First-principles data

DFT-PBEsol gives Li2MgCd3Sc2Te8 [C2] a formation enthalpy of -0.71 eV/atom.